DFT results

At the DFT-LDA level, a sheet of VTe2 (two layers, turned 180°, Te over a hollow) shows a net spin moment of 0.25 Bohr magnetons per atom.
At the SCAN level, Co2AuZn (C2/m, monoclinic) shows a net spin moment of 0.87 Bohr magnetons per atom.